Simulation summary

reduced-density amorphous InGaZnO4 (ρ = 5.53 g cm⁻³), In atom (bonded to 6 O at 2.05 to 2.42 Å), non-defective cell, melt-quench realization 8 / LAK on r²SCAN geometries (remark: such values missed their lab check, which had only other elements; a learned potential made the glass) / ¹¹⁵In C_Q -202 MHz